When a neutral S atom on Si's site in clean Si(001)-2×1, strained by +3.0% in its plane (2.51 nm² cell) is calculated with rev-vdW-DF2//r2SCAN+rVV10 (remark: r2SCAN+rVV10 missed its lab check; a bare dimer is flat rather than buckled in some state; its electronic state is in doubt; on this stretched face a flat dimer may be lower; the dopant has lost some of that site's bonds; the reference's carrier lies at the surface, so it depends on that one's depth), the segregation energy from the ninth to the fourth atomic layer (between the dimer rows), negative if favourable is -0.28 eV and the segregation energy from the ninth to the sixth atomic layer, negative if favourable is -0.24 eV.